DFT results

1. rutile TiO2 with 5 Ge for Ti in 8 formula units, one quasi-random cell, stress-free, space group Immm, the ideal rutile cell's axes a ≤ b: PBEsol on r²SCAN+rVV10 geometries (remark: not checked against measurements) site-averaged aa component of the Ge Born effective charge tensor 4.40 e, ⟨Z*_bb⟩ of Ge 4.40 e, Born effective charge along c averaged over all Ge ions 4.80 e, site-averaged aa component of the Ti Born effective charge tensor 5.70 e, ⟨Z*_bb⟩ of Ti 5.70 e, Born effective charge along c averaged over all Ti ions 6.73 e
2. superlattice of alternating (001) layers of anatase TiO2 and GeO2, alternating 1 and 1 cation layers, stress-free, space group I-4m2, axes of the ideal anatase cell with a ≤ b: PBEsol on r²SCAN+rVV10 geometries (remark: not checked against measurements) site-averaged aa component of the Ge Born effective charge tensor 4.19 e, ⟨Z*_bb⟩ of Ge 4.19 e, Born effective charge along c averaged over all Ge ions 4.40 e, site-averaged aa component of the Ti Born effective charge tensor 5.92 e, ⟨Z*_bb⟩ of Ti 5.92 e, Born effective charge along c averaged over all Ti ions 4.96 e